Simulation summary

When Al2MgLa2 (space group P4/mbm) (NM calculation) is calculated with DFT-r2SCAN, the mass per unit volume is 4.18 g/cm^3, the E_coh per atom is 3.67 eV per atom and the density of states at the Fermi level is 1.108 per eV per atom.